DFT results

The Ga_Zn–V_O complex in monoclinic InGaZnO₄ (P2/m, no. 10) (with its cations ordered, on the O site with 3 In + 1 Zn neighbours at a mean 2.12 Å, net spin 1 μB at charge +2 and 0 μB at charge +1, in a metastable form at charge +1) was studied in DD-r²SCAN (remark: one charge is never the lowest (negative U); the pair isn't bound at some charges; one vibration describes it poorly; such barriers missed their lab check, and real ones can be far lower), where its Marcus capture barrier (electron capture at charge +2) equals 0.00 eV, its classical capture barrier from the configuration-coordinate curves (hole capture at charge +1) equals 0.45 eV and its Marcus capture barrier (hole capture at charge +1) equals 0.38 eV.
Within rev-vdW-DF2, the reaction CH₃C(O)₂CHC(CH₃)O* + O* → CH₃C(O)₂CHC(CH₂)O* + OH* on the Mo(111) surface (remark: not checked against measurements) is found to have a reaction energy (each species adsorbed separately) of 0.27 eV.